{"formula": "MnNi4Ga3", "sg": "R-3m", "case": "(0001)-oriented surface, top layer a half-occupied layer of Ga, then Ni", "xc": "r2SCAN meta-GGA", "sphere-integrated magnetisation of the outermost nickel atoms [Bohr magnetons]": 0.27, "sphere-integrated magnetisation of the outermost manganese atoms [Bohr magnetons]": 3.58}
{"formula": "LaAsS", "sg": "Pnma", "case": "single phosphorus impurity atom", "xc": "r2SCAN meta-GGA", "remark": "it replaces As", "E_sol at the solubility limit [eV]": 0.19, "solute misfit volume [Å³ per solute atom]": -2.2}
{"formula": "TaRu3", "sg": "Pm-3m", "case": "(111)-oriented surface, top layer TaRu3, then TaRu3", "xc": "r2SCAN meta-GGA", "work function Φ [eV]": 4.72}
{"formula": "garnet YAG", "case": "migration of the Co interstitial, q=+3, unpaired electrons: 4", "xc": "r2SCAN meta-GGA", "remark": "this method missed its lab check", "three-dimensional diffusion barrier [eV]": 0.99}